DFT results

hydroxyl-covered monoclinic HfO₂(1̄11) with OH densities of 2.3 nm⁻² (terminal) and 2.3 nm⁻² (bridging), C atom (bonded to 3 H and C; one of 3 alike) of intact adsorbed (2,4-dimethylpentadienyl)(ethylcyclopentadienyl)ruthenium, adsorption density 0.76 nm⁻² / PBEsol ΔSCF on r²SCAN+rVV10 geometries (remark: its lab check passed, but had no case like this) / C 1s binding energy (referenced to the vacuum level of the adsorbate-free surface, calibrated to one measured line): 289.94 eV
hydroxylated α-cristobalite SiO₂(101) (single silanols, 4.9 OH/nm²), C atom (in C6H17HfN2; bonded to 3 H and N; 3.9 Å above the adsorbate-free surface's top heavy atom) of the adsorbed product of the step O-Hf(NEtMe)3* + H2 → O-HfH(NEtMe)2* + HNEtMe (earlier: Hf(NEtMe)4 binds at O-H and loses NEtMe as HNEtMe), adsorption density 0.61 nm⁻² / r²SCAN ΔSCF on r²SCAN+rVV10 geometries (remark: its lab check passed, but had no case like this; the product may have lower forms) / C 1s binding energy (referenced to the vacuum level of the adsorbate-free surface, calibrated to one measured line): 290.69 eV
gaseous (di-sec-butylamino)silane (SiH3(NsBu2)), C atom (bonded to H, N and 2 C; one of 2 alike), free molecule / RPBE ΔSCF on r²SCAN+rVV10 geometries / vacuum-referenced C 1s core-level binding energy calibrated against one experimental peak: 291.07 eV / C 1s core-level shift with respect to C bound to 4 H atoms in gaseous CH₄: 0.23 eV
bare RuAl (110) substrate, C atom (bonded to 3 H and O) of intact adsorbed SiMe3(OMe), adsorption density 1.00 nm⁻² / RPBE ΔSCF on r²SCAN+rVV10 geometries (remark: its lab check passed, but had no case like this; at best metastable, as a reacted form is lower) / E_B(C 1s) (E_F = 0, calibrated to one experimental line): 286.28 eV